Calculated properties

Formula, Symmetry, Case, Functional, Remark, Result
surface reaction CH4* → CH3* + H* on the Al-terminated γ-TiAl(110) surface, -, -, optB88-vdW//rev-vdW-DF2, the same calculation in rev-vdW-DF2 missed its lab check, "ETS − EIS, with the adsorbed reactant as initial state 1.56 eV; energy of the activated complex relative to the reactant in the gas phase 1.42 eV"
amorphous ternary oxide containing indium and gallium in a mole ratio of 1 to 5, -, "O atom (neighbours Ga at 1.80 Å (which has 4 O), Ga at 1.80 Å (4 O); 2.68 Å from the defect) at an O vacancy holding one H (charge -1; as H on metal; the missing O was bonded to 3 Ga; nearest metals Ga at 1.6 Å, In at 1.8 Å, Ga at 2.1 Å, Ga at 3.1 Å and Ga at 3.4 Å)", r2SCAN ΔSCF, "not checked against measurements; a learned potential made the glass; metals trap two of the electrons, and in HSE06 such forms are almost never as stable as charge +1; without the cell's charged background, about 0.2 eV higher per unit of positive charge", O 1s XPS binding energy shift vs. the mean over O atoms in the defect-free film -0.89 eV
one hydrogen atom introduced into the amorphous WN structure, -, "in one cell, at the highest saddle of the easiest endless path, with nearby atoms N 1.27, N 1.33, W 2.01, W 2.25, W 2.52 Å away", r2SCAN, a learned potential made the glass, "imaginary vibrational frequency of H in the fixed host (lowest of three modes) 1208 cm⁻¹; H vibrational frequency (host atoms fixed, middle of three modes) 1000 cm-1; wavenumber of the highest of three localised hydrogen modes in a rigid host 1388 cm-1"
Al2 Y1, "Fd-3m, No. 227", "randomly placed Y atoms on Al sites, Al-site fraction 9%, overall site fraction 5.9/100, no phonons, direction-averaged", LDA + Kubo-Greenwood on PBEsol geometries, not checked against measurements, ρ0 159 μΩ cm; residual resistivity per unit defect concentration 27 μΩ cm per % of sites
Al1 Ir1, "Pm-3m, No. 221", "Ge on Al's site at the antiphase boundary on (110), R = 1/2[1-11], after in-plane sliding away from the ideal structure", RPBE on r2SCAN geometries, not checked against measurements; the reference site may not be converged, segregation energy at the site closest to the fault plane (negative = bound) -1.182 eV
reaction Co(CH3C(O)CHC(CH2)O)(acac)2* → Co(acac)2* + CH3C(O)CHC(CH2)O* on Si-terminated CoSi2(111), -, acac: acetylacetonate, harmonic transition-state theory on rev-vdW-DF2, "this method missed its lab check on barriers; no saddle, as the path falls straight to the products", "log10 kb (s⁻¹ per site, unit coverages) at 300 °C 8.5"
a-In–Ga–Zn–O with cation ratio In:Ga:Zn = 2:1:2, -, "O atom (of a hydroxyl; neighbours In at 2.16 Å (which has 6 O), In at 2.31 Å (6 O); H at 0.969 Å; 0.97 Å from the defect) at interstitial H (charge +1; as a hydroxyl; nearest metals In at 2.6 Å, In at 2.7 Å, Zn at 2.7 Å, Zn at 2.8 Å and Zn at 3.0 Å)", r2SCAN ΔSCF, "a learned potential made the glass; without the cell's charged background, about 0.2 eV higher per unit of positive charge", O 1s XPS binding energy shift vs. the mean over O atoms in the defect-free film 1.28 eV
"F atom transfer from adsorbed SiFI2 to the Si-terminated (112) surface of tetragonal MoSi2, leaving SiI2*", -, -, r2SCAN+rVV10//rev-vdW-DF2, not checked against measurements; a pose with a barely broken bond is lower, reaction energy for separately adsorbed reactants and products -0.30 eV
titanium nitride, "Fm-3m, No. 225", "O trapped at a vacancy of N, O neighboring 6 Ti, incl. N vacancy formation, μ_O from O2(g), μ_N from pure N", PBEsol on rescaled r2SCAN geometries, not checked against measurements, energy of solution ΔE_sol (ZPE not included) -1.52 eV; dissolution energy with r2SCAN zero-point correction -1.50 eV
am-InGaZnO4 with a surface OH concentration of 6.9 per nm², -, "surface O atom (bonded to H and 2 Zn, and to Mg of the adsorbate; 0.3 Å below the adsorbate-free surface's top heavy atom; one of 2 alike) beside intact adsorbed MgCp2, surface coverage 0.86 nm⁻²", HSE06 ΔSCF on r2SCAN+rVV10 geometries, "its lab check passed, but had no case like this; one small patch, and a learned potential made the glass; the surface is metastable, as it has a lower form; partly dissociated, with a bond stretched by over 18%; a bond of the surface opens", "O 1s binding energy (referenced to the vacuum level of the adsorbate-free surface, calibrated to one measured line) 536.37 eV; O 1s CLS relative to the substrate component 1.84 eV"
Au1 Cu3, "Pm-3m, No. 221", "antiphase boundary on (111), displacement vector 1/2[1-10]", r2SCAN, this method missed its lab check, fault energy per unit area 96.3 mJ/m²
"fluorinated anatase TiO2(101), with 5.2 terminal F and 5.2 bridging F per nm²", -, "etch step *TiF2 + *O + HF(g) + H2O(g) → *TiF2-F + *O-H + H2O(g) (HF splitting its H-F bond over TiF2 and O, with H2O as the proton's relay), 1.16 nm² cell", rev-vdW-DF2//r2SCAN+rVV10, not checked against measurements; a higher saddle may lie on the way; the saddle covers only a later part of the step, activation barrier relative to the adsorbed state 0.75 eV; saddle-point energy relative to the separated reactants 0.00 eV; overall barrier including desorption (largest rise from any state to a later one) 1.39 eV